Computed values

With r2SCAN+rVV10, we obtain for monoclinic (P21/c) HfO2 with Yb on 12.5% of the cation sites and compensating vacancies on 3.12% of the O sites (stress-free, one quasi-random Hf28Yb4O62 cell) a mean net Bader charge of Yb of 2.20 e, a mean net Bader charge of Hf of 2.71 e and a mean net Bader charge of O of -1.37 e.